DFT results

We ran PBEsol on Si: silicon with 3 As added and 4 Si removed, in charge state +1, structure 3c6045 and found that its energy from the start is -0.68 eV.